Within DFT (LDA), Nb1 O5 Ta1 (space group Pmn21) is found to have a volume of 13.6 Å³/atom.

Within PET-MAD-S 1.6 (machine-learned potential), Ga1 In2 Sb3 (space group Imm2) (+1.6% uniaxial strain along [010]) is found to have a volume of 33.1 Å³/atom.

Ba2 O6 Ti1 Zr1 (space group P4/mmm) (started as P4/mmm) was studied in SevenNet-l3i5+D3(BJ) (machine-learned potential), where its volume equals 14.0 Å³/atom.

2H-WTe2 was studied in rev-vdW-DF2, where its volume equals 25.5 Å³/atom.